We ran HSE06 hybrid DFT on an interstitial Li atom in monoclinic Ga2O3 (charge state +1) and found that its distance from Li to O (the nearest O) is 1.74 Å, its stretching force constant between Li and O (the nearest O) is 7.5 eV/Å², its distance from Li to O (the 2nd to 3rd nearest O) is 1.84 Å, its stretching force constant between Li and O (the 2nd to 3rd nearest O) is 3.7 eV/Å², its distance from Li to O (the 4th nearest O) is 2.25 Å and its stretching force constant between Li and O (the 4th nearest O) is -1.1 eV/Å².
We ran HSE06 hybrid DFT on an interstitial Li atom in B4 ZnO (charge state +1) and found that its distance from Li to O (the 4th to 6th nearest O) is 2.63 Å and its stretching force constant between Li and O (the 4th to 6th nearest O) is -1.0 eV/Å².
We ran GGA-PBEsol on Li at the Al position in α-Al2O3 (space group R-3c, No. 167) (charge state -2) and found that its distance from Li to O (the 3 nearest O) is 1.91 Å, its stretching force constant between Li and O (the 3 nearest O) is 2.1 eV/Å², its distance from Li to O (the 4th to 6th nearest O) is 2.17 Å and its stretching force constant between Li and O (the 4th to 6th nearest O) is -0.6 eV/Å².
We ran HSE06 hybrid DFT on Li at the In position in ZnInGaO4 (space group R3m, No. 160) (ordered host, defect in charge state -2) and found that its distance from Li to O (the 3 nearest O) is 2.25 Å and its distance from Li to O (the 4th to 6th nearest O) is 2.28 Å.